- Li4CuH5 in R-3m: r²SCAN hole mass (in the ab plane) 0.68 m_e, hole mass (along c) 1.2 m_e
- GeV2O6 in P-1: r²SCAN+U bulk modulus 153 GPa
- Ca(HF)(AsF6)2 in P21/c: r²SCAN mean Bader charge (Ca) 1.75 e, mean Bader charge (As) 3.27 e, mean Bader charge (H) 0.76 e, mean Bader charge (F) -0.70 e
- RbGa(SeO4)2 in P-3: r²SCAN electron effective mass 0.61 electron masses
- Nb4GaAlC2 in P-6m2: r²SCAN mean Bader charge (Nb) 1.17 e, mean Bader charge (Ga) -0.67 e, mean Bader charge (Al) -0.29 e, mean Bader charge (C) -1.85 e
- Fe2MnGa in I4/mmm: r²SCAN absorption of a small sphere in water (400 to 700 nm) 19 μm²/μm³, absorption of a small sphere in water (700 to 1350 nm) 5.5 μm²/μm³
- RbK(BH4)2 in R-3m: r²SCAN field gradient Vzz (Rb) 0.58 ×10²¹ V/m², field gradient's asymmetry (Rb) 0.00, quadrupole coupling size (Rb) 1.88 MHz, highest NQR line (Rb) 0.941 MHz, field gradient Vzz (K) -0.106 ×10²¹ V/m², field gradient's asymmetry (K) 0.00
- CsMnScCl6 in P312: HSE06 calculated band gap 4.66 eV